{"compound": "a free-standing (111) film of 3 cation layers cut from polar orthorhombic (Pca21) Hf0.5Zr0.5O2", "system": "polar axis c, Hf and Zr in alternate planes, with 4 × (O replaced by 2 F) on each face per 45 Å² cell", "method": "r²SCAN on r²SCAN+rVV10 geometries", "remark": "not checked against measurements; includes the effect of the field from its faces' net charge; it may have no barrier to the lower form; only metastable", "excess energy per surface area (mean of both faces, relative to the crystal and free HF and H2O at 0 K) [J/m²]": -0.951, "energy relative to the bulk monoclinic (P21/c) phase and free HF and H2O at 0 K [meV per cation]": -394.2, "energy change from the bare film (per O replaced by 2 F, taking up HF and giving off H2O, negative if favorable) [eV]": -1.632}
{"compound": "t-zirconium(IV) oxide", "system": "hydrogen interstitial", "method": "r²SCAN with HSE06 band edges", "remark": "the host's gap may be too narrow", "transition level above valence band (+1/-1) [eV]": 4.00, "transition level below conduction band (+1/-1) [eV]": 1.71}
{"compound": "H-terminated Si(111)", "system": "reaction SiH2(g) + H* → SiH3* (insertion in a surface bond) at a surface Si atom, cell cross-section 1.15 nm² parallel to the surface", "method": "RPBE//r²SCAN+rVV10", "remark": "not checked against measurements; a structure isn't fully relaxed", "reaction energy (from the separated reactants to the product) [eV]": -2.44}
{"compound": "stack of α-In2Se3-type Ga2Se3 (fourfold side down), α-In2Se3-type Ga2Se3 (fourfold side down) and α-In2Se3-type Ga2Se3 (fourfold side up) (bottom to top) in AbBcA BcCaB CbAaC stacking", "system": "stacking written from the bottom layer up, anion sites capitalized", "method": "r²SCAN+rVV10", "remark": "not checked against measurements", "valence band maximum relative to the vacuum above (at 0.32 of the way from Γ to M) [eV]": -5.036, "share of the valence band maximum on layer 1 from the bottom [%]": 0.00, "share of the valence band maximum on layer 2 from the bottom [%]": 71, "share of the valence band maximum on layer 3 from the bottom [%]": 29, "conduction band minimum relative to the vacuum above (at M) [eV]": -4.754, "share of the conduction band minimum on layer 1 from the bottom [%]": 97}
{"compound": "tantalum monoarsenide", "space_group": "I4_1md, No. 109", "system": "free-standing [110] nanowire (d = 0.95 nm), wire stoichiometry Ta10As10, 20 atoms in the 1D unit cell, temperature 300 K, axial current flow", "method": "RPBE on rescaled r²SCAN geometries", "remark": "not checked against measurements; partly reconstructed from the ideal cut; gapped, so only thermal carriers conduct and the value is very unsure", "ballistic conductance [G₀]": 1.25, "ballistic conductance per cross-sectional area [×10¹⁵ S/m²]": 0.133, "ratio to the bulk's ballistic conductance per area": 3.06, "ratio to the bulk's conductivity (at the same constant relaxation time)": 1.08}
{"compound": "amorphous Ga2O3", "system": "Ga atom (bonded to 5 O; 2.62 Å from the defect) at interstitial H (charge +1; as a hydroxyl; nearest metals Ga at 2.5 Å, Ga at 2.6 Å, Ga at 2.6 Å, Ga at 3.2 Å and Ga at 3.3 Å)", "method": "LAK on r²SCAN geometries", "remark": "such values missed their lab check; a learned potential made the glass", "quadrupole coupling C_Q of ⁷¹Ga [MHz]": 20.7}
{"compound": "dititanium nitride", "space_group": "P4_2/mnm, No. 136", "system": "vacancy-mediated cobalt diffusion, substitutional on the Ti site, paired with a Ti vacancy, chemical potentials limited by the elemental phases or spontaneous vacancy formation, competing compounds neglected", "method": "PBEsol on r²SCAN geometries", "remark": "the same calculation in r2SCAN missed its lab check; diffusion in real samples may be far faster", "activation energy of diffusion with equilibrium vacancies (Ti-rich) [eV]": 5.89, "activation energy of diffusion with equilibrium vacancies (N-rich) [eV]": 3.68}
{"compound": "fluorinated wurtzite ZnO(10-10), with 11.9 F per nm²", "system": "surface Zn atom (bonded to 3 F and O, and to Cl of the adsorbate; 1.4 Å below the adsorbate-free surface's top heavy atom; Zn-F 1.94 to 2.03 Å, Zn-O 2.09 Å, Zn-adsorbate Cl 2.45 Å) beside reacted HfCl4 (split into Cl3Hf (on F, O and Zn) and Cl (on Zn)), adsorbate coverage of 0.75 per nm²", "method": "r²SCAN ΔSCF on r²SCAN+rVV10 geometries", "remark": "its lab check passed, but had no case like this; the surface is metastable, as it has a lower form; other products may be lower", "core-level Zn 2p3/2 binding-energy shift (relative to the substrate's own line) [eV]": 0.45, "initial-state part of the Zn 2p3/2 shift (relative to the substrate's own line) [eV]": -0.33, "final-state (screening) part of the Zn 2p3/2 shift (relative to the substrate's own line) [eV]": 0.78}
{"compound": "face-centered cubic iridium", "system": "defect pair of a zinc substitutional and the vacancy, in the most stable geometry along its diffusion pathway", "method": "r²SCAN", "remark": "the same calculation in PBEsol missed its lab check", "relaxation volume [Å³]": -5.5}
{"compound": "substitutional defect Co_S in an unsupported 2H-MoS2 sheet one monolayer thick", "method": "rev-vdW-DF2", "remark": "not checked against measurements", "formation energy when neutral (from hcp Co and α-S) [eV]": 4.11}
{"compound": "OH-covered m-HfO2(-111) (terminal hydroxyls: 2.3 nm⁻², bridging hydroxyls: 2.3 nm⁻²)", "system": "MoO2Cl2 adsorbed, cell footprint 1.31 nm²", "method": "HSE06-D3(BJ)//r²SCAN+rVV10", "remark": "not checked against measurements", "molecular adsorption energy (negative if bound) [eV]": -2.44}
{"compound": "gaseous AlH2(OMe)", "system": "name: dihydrido(methoxo)aluminium", "method": "ωB97X-D3(BJ)", "Al-H distance (center to ligand) [Å]": 1.582, "Al-O distance [Å]": 1.689, "H-Al-H angle [degrees]": 125, "smallest H-Al-O angle [degrees]": 117, "largest H-Al-O angle [degrees]": 119}
{"compound": "a-In-Ga-O (cation ratio In:Ga = 3:1)", "system": "O atom (neighbours Ga at 1.94 Å (which has 6 O), In at 2.06 Å (6 O), In at 2.12 Å (6 O)), sample 4, generated by quenching, no defect introduced, smeared by 1 eV, energy axis anchored to the peak position measured for ZnO", "method": "LAK with a full core hole on r²SCAN geometries", "remark": "not checked against measurements; a learned potential made the glass", "peak cross-section of the O K-edge absorption (1st of 4 peaks) [Mb]": 0.82, "peak cross-section of the O K-edge absorption (2nd of 4 peaks) [Mb]": 0.74, "peak cross-section of the O K-edge absorption (3rd of 4 peaks) [Mb]": 0.74, "peak cross-section of the O K-edge absorption (4th of 4 peaks) [Mb]": 0.63}
{"compound": "ferroelectric o-phase (Pca21) Hf0.5Zr0.5O2 (111) layer between two grounded Ru (0001) contacts", "system": "6 cation planes thick, ordered alloy, hcp Ru strained to fit the film, abrupt single-domain model, polarization counted from cubic fluorite, polarized from bottom to top, with one O vacancy just under cation plane 2 from the bottom (by its place in the cubic fluorite), on a site that is threefold in the bulk, one per 45 Å², neutral cell, planes counted from the interface that the polarization points away from", "method": "r²SCAN+rVV10", "remark": "not checked against measurements; the defect is spread over several sites", "mean cation Bader charge in cation plane 1 [e]": 2.51, "mean cation Bader charge in cation plane 2 [e]": 2.66, "mean cation Bader charge in cation plane 3 [e]": 2.67, "mean cation Bader charge in cation plane 4 [e]": 2.67, "mean cation Bader charge in cation plane 5 [e]": 2.67, "mean cation Bader charge in cation plane 6 [e]": 2.52}
{"compound": "the gas-phase reaction SiCp(NMe2)3 → SiCp(NMe2)2 + NMe2", "method": "a collision-limit estimate on ωB97M-V//PBE0-D3(BJ)", "remark": "not checked against measurements", "log10 of an upper bound on the high-pressure rate constant in s⁻¹ (200 °C)": -24.5, "log10 of an upper bound on the high-pressure rate constant in s⁻¹ (300 °C)": -16.6, "log10 of an upper bound on the high-pressure rate constant in s⁻¹ (400 °C)": -11.0}
{"compound": "tritantalum pentanitride", "space_group": "Cmcm, No. 63", "system": "silicon incorporated on the nitrogen sublattice, occupying 8f with 4 Ta neighbours at an average 2.12 Å", "method": "HSE06", "remark": "a lower state may be missing; a charge may not be stable; not checked against measurements", "transition level above valence band (+1/-1) [eV]": 2.17, "transition level below conduction band (+1/-1) [eV]": 0.10}